{"formula": "electron-induced dipolar dissociation of gaseous NbF2Cl3 into Cl⁻ and NbF2Cl2⁺", "xc": "r2SCAN-D4//ωB97X-D3(BJ)", "remark": "not checked against measurements", "thermochemical threshold Eth(0 K) [eV]": 7.75}
{"formula": "the gas-phase dissociative ionization e⁻ + TiI3 → TiI2 + I⁺ + 2 e⁻", "xc": "B2GP-PLYP-D3(BJ)//ωB97X-D3(BJ)", "remark": "not checked against measurements; includes a large, rough spin-orbit shift", "thermochemical threshold Eth(0 K) [eV]": 13.31}
{"formula": "gas-phase dissociative ionization e⁻ + GaH3(NHMe2) → GaH3 + HNMe2⁺ + 2 e⁻", "xc": "ωB97M-V//ωB97X-D3(BJ)", "remark": "not checked against measurements", "thermochemical threshold Eth(0 K) [eV]": 9.22}
{"formula": "gas-phase dissociative ionization e⁻ + Al(MeCp)Me2 → AlMe2 + MeCp⁺ + 2 e⁻", "xc": "ωB97M-V//ωB97X-D3(BJ)", "remark": "not checked against measurements; a ground state's spin is unsure", "thermochemical threshold Eth(0 K) [eV]": 11.47}
{"formula": "gas-phase dipolar dissociation e⁻ + InCl3(CO) → InCl3⁻ + CO⁺ + e⁻", "xc": "CCSD(T)//ωB97X-D3(BJ)", "remark": "not checked against measurements", "thermochemical threshold Eth(0 K) [eV]": 11.94}
{"formula": "gas-phase dissociative ionization e⁻ + MoMeF4 → MoMeF3⁺ + F + 2 e⁻", "xc": "B2GP-PLYP-D3(BJ)//ωB97X-D3(BJ)", "remark": "not checked against measurements", "thermochemical threshold Eth(0 K) [eV]": 12.84}
{"formula": "the gas-phase dissociative electron attachment e⁻ + AgCl(C2H4) → Ag(C2H4) + Cl⁻", "xc": "r2SCAN-D4//ωB97X-D3(BJ)", "remark": "not checked against measurements", "thermochemical threshold Eth(0 K) [eV]": 0.77}
{"formula": "the gas-phase ion-pair formation e⁻ + AlMe(SiMe3) → AlMe⁺ + SiMe3⁻ + e⁻", "xc": "r2SCAN-D4//ωB97X-D3(BJ)", "remark": "not checked against measurements", "thermochemical threshold Eth(0 K) [eV]": 8.43}